the AlGaAs₂(100) (P4̄m2) [zincblende (110)]/CuAlSe₂(110) (I4̄2d) heterojunction was studied in hybrid DFT (HSE06) (remark: not checked against measurements), where its valence band offset of the film with respect to the substrate equals 0.53 eV and its conduction band offset of the film with respect to the substrate equals -0.01 eV. the WSe₂(0001) (P6₃/mmc)/CuBS₂(110) (I4̄2d) heterojunction was studied in r2SCAN+rVV10 with HSE06 band edges, where its valence band offset of the film with respect to the substrate equals 1.06 eV and its conduction band offset of the film with respect to the substrate equals -0.26 eV. Within r2SCAN+rVV10 with HSE06 band edges, the Pb₂ZrTiO₆(110) (I4mm) [perovskite (100)]/CaS(100) (Fm3̄m) heterojunction is found to have a valence band offset of the film with respect to the substrate of -1.02 eV. Within r2SCAN+rVV10 with HSE06 band edges, P-4m2 CdZnTe2(100) [zincblende (110)] on C2/c LuNbO4(110) is found to have a valence band offset of the film with respect to the substrate of 2.25 eV and a conduction band offset of the film with respect to the substrate of -1.43 eV. Within r2SCAN+rVV10 with HSE06 band edges, the TcP₃(100) (Pnma)/BiTaO₄(110) (Pnna) heterojunction is found to have a valence band offset of the film with respect to the substrate of 2.19 eV and a conduction band offset of the film with respect to the substrate of -1.08 eV. Within r2SCAN+rVV10 with HSE06 band edges, the CuInS₂(110) (I4̄2d)/CuBr(110) (F4̄3m) heterojunction (remark: not checked against measurements) is found to have a valence band offset of the film with respect to the substrate of -0.03 eV and a conduction band offset of the film with respect to the substrate of -1.03 eV. I-42d AgGaTe2(101) on P21/c Ag2SiS3(001) was studied in r2SCAN+rVV10 with HSE06 band edges, where its valence band offset of the film with respect to the substrate equals 0.60 eV and its conduction band offset of the film with respect to the substrate equals -0.85 eV. R-3c Ga2O3(0001) on F-43m GaSb(111)A was studied in r2SCAN+rVV10 with HSE06 band edges, where its valence band offset of the film with respect to the substrate equals -4.16 eV and its conduction band offset of the film with respect to the substrate equals -0.14 eV. Within r2SCAN+rVV10 with HSE06 band edges, the InGaN₂(100) (Pmc2₁) [wurtzite (11-20)]/Si(110) (Fd3̄m) heterojunction is found to have a valence band offset of the film with respect to the substrate of -1.02 eV and a conduction band offset of the film with respect to the substrate of -0.54 eV. the ZrO₂(101) (P4₂/nmc)/Bi₂Te₂S(0001) (R3̄m) heterojunction was studied in r2SCAN+rVV10 with HSE06 band edges, where its valence band offset of the film with respect to the substrate equals -2.64 eV. Within r2SCAN+rVV10 with HSE06 band edges, the La₂SiO₅(010) (P2₁/c)/InSb(110) (F4̄3m) heterojunction is found to have a valence band offset of the film with respect to the substrate of -3.63 eV and a conduction band offset of the film with respect to the substrate of 2.52 eV. Within r2SCAN+rVV10 with HSE06 band edges, Pmn21 Cu2MgSiS4(010) on Pmn21 Cu2HgSiS4(010) is found to have a valence band offset of the film with respect to the substrate of -0.09 eV and a conduction band offset of the film with respect to the substrate of 1.37 eV. Fd-3m C(100) on Fd-3m Gd2Ti2O7(100) was studied in r2SCAN+rVV10 with HSE06 band edges (remark: 4f levels left out), where its valence band offset of the film with respect to the substrate equals 0.90 eV and its conduction band offset of the film with respect to the substrate equals 1.71 eV. Within r2SCAN+rVV10 with HSE06 band edges, the Y₆WO₁₂(011̄2) (R3̄)/Cu₂ZnSiS₄(110) (Pmn2₁) heterojunction is found to have a valence band offset of the film with respect to the substrate of -1.84 eV and a conduction band offset of the film with respect to the substrate of -0.12 eV. Within r2SCAN+rVV10 with HSE06 band edges, Pna21 BeSiN2(010) on Fm-3m Mg2Ge(111) is found to have a valence band offset of the film with respect to the substrate of -2.96 eV and a conduction band offset of the film with respect to the substrate of 3.12 eV. the Bi₂GeTe₄(0001) (R3̄m)/Si₃N₄(101̄0) (P6₃/m) heterojunction was studied in r2SCAN+rVV10 with HSE06 band edges, where its valence band offset of the film with respect to the substrate equals 1.31 eV. the Cu₂ZnSiTe₄(001) (I4̄2m)/CaSe(100) (Fm3̄m) heterojunction was studied in r2SCAN+rVV10 with HSE06 band edges, where its valence band offset of the film with respect to the substrate equals 1.09 eV and its conduction band offset of the film with respect to the substrate equals -0.88 eV. the Ca₂Si(100) (Pnma)/LaOCl(001) (P4/nmm) heterojunction was studied in r2SCAN+rVV10 with HSE06 band edges, where its valence band offset of the film with respect to the substrate equals 5.40 eV and its conduction band offset of the film with respect to the substrate equals 0.47 eV. Within r2SCAN+rVV10 with HSE06 band edges, Fm-3m Mg2Sn(111) on Pm-3m CsPbCl3(100) is found to have a valence band offset of the film with respect to the substrate of 1.36 eV. the Li₃P(0001) (P6₃/mmc)/TeO₃(011̄2) (R3̄c) heterojunction was studied in r2SCAN+rVV10 with HSE06 band edges, where its valence band offset of the film with respect to the substrate equals 3.04 eV and its conduction band offset of the film with respect to the substrate equals 1.18 eV. Within r2SCAN+rVV10 with HSE06 band edges, the AlAs(110) (F4̄3m)/K₃OI(100) (Pm3̄m) heterojunction is found to have a valence band offset of the film with respect to the substrate of -0.48 eV and a conduction band offset of the film with respect to the substrate of -0.85 eV. Within r2SCAN+rVV10 with HSE06 band edges, the AlInP₂(112) (P4̄m2) [zincblende (110)]/Si₃Ge(112) (P4̄m2) [diamond structure (110)] heterojunction (remark: not checked against measurements) is found to have a valence band offset of the film with respect to the substrate of -0.79 eV and a conduction band offset of the film with respect to the substrate of 0.57 eV. the BaNiO₃(101̄0) (P6₃/mmc)/RbSmS₂(101̄4) (R3̄m) heterojunction was studied in r2SCAN+rVV10 with HSE06 band edges (remark: 4f levels left out), where its valence band offset of the film with respect to the substrate equals -1.22 eV and its conduction band offset of the film with respect to the substrate equals -1.11 eV. Pm-3m LaAlO3(110) on F-43m ZnS(110) was studied in r2SCAN+rVV10 with HSE06 band edges, where its valence band offset of the film with respect to the substrate equals -2.05 eV and its conduction band offset of the film with respect to the substrate equals -0.59 eV. Within r2SCAN+rVV10 with HSE06 band edges, the HfZrO₄(001) (P2₁) [ferroelectric hafnia (100)]/Sb₂TeSe₂(0001) (R3m) heterojunction is found to have a valence band offset of the film with respect to the substrate of -3.67 eV and a conduction band offset of the film with respect to the substrate of 1.55 eV. the ZnSiO₃(100) (C2/c)/Bi₂Se₃(0001) (R3̄m) heterojunction was studied in r2SCAN+rVV10 with HSE06 band edges, where its valence band offset of the film with respect to the substrate equals -0.99 eV. F-43m GaAs(110) on P-4m2 AlGaAs2(112) [zincblende (110)], fit 2 was studied in hybrid DFT (HSE06) (remark: not checked against measurements), where its valence band offset of the film with respect to the substrate equals 0.25 eV and its conduction band offset of the film with respect to the substrate equals -0.18 eV. Measurements on the interface of GaAs with Ga0.5Al0.5As find a valence band offset of 210 meV (GaAs's edge is the higher, deduced from modulation-doped p-channel heterojunction). the Xe(100) (Fm3̄m)/FeBO₃(101̄1) (R3̄c) heterojunction was studied in r2SCAN+rVV10 with HSE06 band edges, where its valence band offset of the film with respect to the substrate equals -0.28 eV and its conduction band offset of the film with respect to the substrate equals 2.95 eV. Within r2SCAN+rVV10 with HSE06 band edges, the InGa₃N₄(010) (Cm) [wurtzite (11-20)]/Pd₃P₂S₈(0001) (P3̄m1) heterojunction is found to have a valence band offset of the film with respect to the substrate of 1.42 eV and a conduction band offset of the film with respect to the substrate of 1.08 eV. P21/m Zn3Mo2O9(001) on P63/m Si3N4(10-10) was studied in r2SCAN+rVV10 with HSE06 band edges, where its valence band offset of the film with respect to the substrate equals -1.04 eV and its conduction band offset of the film with respect to the substrate equals -2.42 eV. Within r2SCAN+rVV10 with HSE06 band edges, the La₂Si₂O₇(001) (P2₁/c)/FeAs₂(010) (Pnnm) heterojunction is found to have a valence band offset of the film with respect to the substrate of -2.87 eV and a conduction band offset of the film with respect to the substrate of 2.75 eV. Within r2SCAN+rVV10 with HSE06 band edges, the SrSnO₃(001) (Pnma)/BaZnF₄(010) (Cmc2₁) heterojunction is found to have a valence band offset of the film with respect to the substrate of 1.72 eV and a conduction band offset of the film with respect to the substrate of -1.87 eV.